Pt₆NiPdSi₈ (platinum nickel palladium silicide) in Cm, No. 8 by RPBE (remark: doubtful: it includes the strain energy of another functional's geometry) => energy of mixing from Pt3NiSi4 and Pt3PdSi4 in the Pm structure 2.060 meV/atom